Calculated properties

formula & functional & remark & ΔH$_{r}$(T = 298 K) [kJ/mol] \\
\hline
gas-phase ligand-exchange reaction BBr$_{3}$ + Al(C$_{2}$H$_{5}$)$_{3}$ → BBr$_{2}$CH$_{2}$CH$_{3}$ + Al(C$_{2}$H$_{5}$)$_{2}$Br & PW6B95-D3(BJ)//ωB97X-D3(BJ) & not checked against measurements & -137.7 \\